Calculated properties

LAK on r2SCAN geometries predicts that an O atom (neighbours Ga at 1.97 Å (which has 3 O), In at 2.20 Å (5 O), In at 2.23 Å (4 O), In at 2.37 Å (6 O); 2.64 Å from the defect) at an O vacancy (charge +1; the missing O was bonded to 1 In, 1 Ga and 2 Zn; nearest metals Ga at 1.8 Å, Zn at 1.9 Å, In at 2.5 Å, Zn at 2.8 Å and Ga at 3.6 Å) in amorphous InGaZnO4 (cooled at 3 K/ps) (remark: not checked against measurements; a learned potential made the glass; it may ionize in a larger cell; this form is never the stable one in HSE06) has an isotropic ¹⁷O hyperfine coupling of -91.0 MHz, a principal ¹⁷O hyperfine value (smallest in size) of -82.0 MHz, a principal ¹⁷O hyperfine value (middle in size) of -83.0 MHz and a principal ¹⁷O hyperfine value (largest in size) of -108 MHz.
transition-state theory on rev-vdW-DF2//r2SCAN+rVV10 gives the reaction O-H* + Si2H6 → O-SiH3* + SiH4 (first ligand exchange) on amorphous SiO2 surface with an OH density of 4.1 nm⁻² (A = 1.45 nm² per surface cell) (remark: r2SCAN+rVV10 missed its lab check on barriers; one patch of a glass that a learned potential made) a log10 of the rate of crossing the barrier in s⁻¹ (from the gas at 1 Torr, per free site, 100 °C) of -16.3, a log10 of the rate of crossing the barrier in s⁻¹ (from the gas at 1 Torr, per free site, 200 °C) of -12.6, a log10 of the rate of crossing the barrier in s⁻¹ (from the gas at 1 Torr, per free site, 300 °C) of -10.2, a log10 of the rate of crossing the barrier in s⁻¹ (from the gas at 1 Torr, per free site, 400 °C) of -8.4, a log10 of the rate constant of crossing the barrier in s⁻¹ (from the adsorbed state, 100 °C) of -12.1 and a log10 of the rate constant of crossing the barrier in s⁻¹ (from the adsorbed state, 200 °C) of -7.1.
r2SCAN+rVV10 gives Li single atom + V_Se(top) in free-standing GaSe monolayer (at the saddle point for penetration through the sheet) a deformation energy of the sheet of 1.08 eV.
CCSD(T)//ωB97X-D3(BJ) gives the reaction of WOCl4 with N2H4 to form WO(NH2NH)Cl3 and HCl in the gas phase (remark: the same calculation in ωB97M-V missed its lab check on activation energies; its basis overbinds saddles with such heavy atoms, so the barrier is probably too low) an activation enthalpy at 298 K (from separated reactants, singlet path) of -24.7 kJ/mol.
r2SCAN+rVV10 predicts that one H2 molecule in GeS2 glass (at the minimum-energy site of one simulation cell, centre 3.26 Å from the closest atom of the guest-free glass, closest contact H···S = 3.18 Å) (remark: not checked against measurements; a learned potential made the glass) has a solution energy (from the free gas, negative if bound) of -0.10 eV and a zero-point correction to the solution energy of 0.05 eV.
r2SCAN with semicore states predicts that an O atom (bonded to 3 In and 1 Zn at 2.11 to 2.27 Å) in amorphous In-Zn oxide (In:Zn = 1:1) (defect-free, quenched sample 3) (remark: such values missed their lab check; a learned potential made the glass) has a quadrupole coupling C_Q of ¹⁷O of -2.77 MHz.
CCSD(T)//ωB97X-D3(BJ) gives gas-phase SiH3⁺ formation via e⁻ + Al(SiH3)2 → Al(SiH3) + SiH3⁺ + 2e⁻ (remark: not checked against measurements) a thermochemical threshold energy at 0 K of 9.72 eV.
RPBE//rev-vdW-DF2 gives Si3H8 adsorbed on the Ni/Si-terminated NiSi(111) surface (remark: the same calculation in rev-vdW-DF2 missed its lab check; some starts fell apart, so it may be short-lived) an adsorption energy (negative if bound) of 0.28 eV and a formation energy (against SiH4(g) and H2(g)) of 0.48 eV.
rev-vdW-DF2//r2SCAN+rVV10 gives the reaction Ru(tmm)(CO)3 → Ru(tmm)(CO)2* + CO (Ru(tmm)(CO)3 = tricarbonyl(trimethylenemethane)ruthenium) at a full inhibitor layer of butanethiol (bound by BuSH + OH* → C4H9S* + H2O; 3.1 per nm²) on amorphous Ta2O5 surface with an OH density of 4.7 nm⁻² (A = 1.27 nm² per cell) (remark: not checked against measurements; from a constrained structure, not a true saddle; one patch of a glass that a learned potential made; the slab has a lower form) a transition-state energy (relative to the separated reactants) of 1.20 eV, an activation barrier (from the adsorbed state) of 1.76 eV and a shift of the transition-state energy by the inhibitor (inhibited less uninhibited surface, each at its best site) of 0.32 eV.
ωB97X-D3(BJ) gives gaseous FeF(CO)2 (name: dicarbonylfluoroiron) (remark: a ground state's spin is unsure) a Fe-F distance of 1.804 Å, a Fe-C distance (center to ligand) of 1.935 Å, a C-Fe-C angle of 108 degrees, a smallest C-Fe-F angle of 125 degrees and a largest C-Fe-F angle of 126 degrees.
HSE06-D3(BJ)//r2SCAN+rVV10 gives the etch step (*Si)(*SiH)SiF2 + HCl(g) → (*SiH)SiClF2 + *SiH (HCl breaking the Si-Si back bond; once the site has reacted with 1 HF) on Si(110), with one H on each top Si atom (1.25 nm² cell) (remark: r2SCAN+rVV10 missed its lab check on barriers) an activation barrier (from the adsorbed state) of 1.89 eV, a transition-state energy (relative to the separated reactants) of 1.65 eV and a reverse barrier of 3.03 eV.
r2SCAN+rVV10//rev-vdW-DF2 gives N2* → 2 N* on N-precovered Rh(111) (6.0 N/nm²) (in-plane cell area 1.01 nm²) (remark: not checked against measurements; the layer rearranges into a lower form than its reference; the layer has a lower arrangement that the search missed; the slab's lower magnetic state isn't used) a reaction energy (each species adsorbed separately) of 1.12 eV.
PBEsol on HSE06 geometries predicts that a Ti_Si-H_i pair in beta-Si3N4 (charge 0, spin 1/2, about Cs symmetry, nucleus: Si with 4 N at 1.67 to 1.75 Å, 3.02 Å from the atom with the most spin, mean of 2 alike) has a net spin on the atom (in its Voronoi cell) of 0.007 electrons.
r2SCAN meta-GGA predicts that AlN in the sodium chloride structure with Be occupying 8.33% of the cation positions and O occupying 8.33% of the anion positions (no applied stress, one SQS realization with cell contents Al44Be4N44O4) (remark: the same calculation in r2SCAN+rVV10 missed its lab check) has an energy relative to the wurtzite phase of 346.8 meV per formula unit.
ωB97M-V/SMD//B3LYP-D4 with no outer waters and a literature proton hydration energy gives [Pt(OH)3(H2O)3]⁺(aq) = [Pt(OH)4(H2O)2](aq) + H⁺(aq) (remark: this method missed its lab check; the method's mean absolute error on like measurements is 4.1 log units) a pKa at 25 °C of 0.3 and a standard Gibbs energy of reaction at 25 °C of 1.5 kJ/mol.
r2SCAN+rVV10 on rescaled rev-vdW-DF2 geometries predicts that Ti in place of one Si atom 3.2 Å below the Si-terminated Mo3Si(110) surface (remark: the same calculation in rev-vdW-DF2 missed its lab check on pure metals) has a substitution energy (Ti taken from solid Ti, Si returned to solid Si) of 1.13 eV.